Simulation summary

| formula | space group | system | experimental value | theory | remark | result |
|---|---|---|---|---|---|---|
| GeSi₃ | Pmn2₁ | neutral missing Ge atom (v_Ge), 32 atoms/cell | - | PBEsol | - | mean outward NN displacement Δr around the defect -0.372 angstrom; displacement d_max of the most displaced host atom 0.540 angstrom |
| silver nitrite | Imm2 | sheet, 2-layer slab | - | rev-vdW-DF2 | - | EA 5.72 eV |
| LiNbO3-type lithium tantalate | - | Pd dopant on a Li site (Pd_Li), site fraction 1/8 | - | r2SCAN | - | a 5.186 angstrom; unit cell dimension c 13.88 angstrom; doped-site bond distance d_avg, averaged over the 6 nearest neighbours 2.340 angstrom; relative change in mean atomic volume 2.331 % |
| willemite-II silicon nitride | - | Ge dopant on a Si site (Ge_Si), site fraction 1/12 | - | r2SCAN | doubtful | energy of substitution 2.54 eV |
| TaTiSi₂ (1 0 0) surface | Cmmm | film thickness 10.5 Å | - | MACE-MPA-0 (machine-learned potential) | - | E_surf 2.05 J m⁻² |
| WMoN₂ | Imm2 | - | - | MACE-MPA-0 (machine-learned potential) | - | volume 9.9 Å^3/atom |
| VTaC₂ | P4/mmm | - | - | MS2 | doubtful: it includes the strain energy of another functional's geometry | ΔEf -0.46 eV per atom |
| Ru₃Rh (0 1 0) surface | Pmmn | film thickness 6.5 Å | - | PBE | - | workfunction 5.09 eV |
| Si₃Ge₃N₈ | Cc | - | - | MACE-MPA-0+D3(BJ) (machine-learned potential) | - | bulk elastic modulus 190 GPa |
| In₅P₄Sb (112̄0) surface | R3m | film thickness 4.2 Å | - | PBEsol | - | E_surf 0.47 J m⁻² |
| 1T-TiSSe | - | sheet, 2-layer slab | - | r2SCAN | doubtful | workfunction 5.58 eV |
| cubic barium stannate | - | - | shear modulus = 99.9 GPa (cubic, ceramic), Young's modulus = 244 GPa (cubic, ceramic) | PBEsol | - | polycrystalline shear modulus in the Voigt-Reuss-Hill approximation 97.75 GPa; E_Hill 241.1 GPa; elastic stiffness coefficient c11 281.6 GPa; elastic stiffness coefficient c12 84.85 GPa; elastic stiffness coefficient c44 97.33 GPa |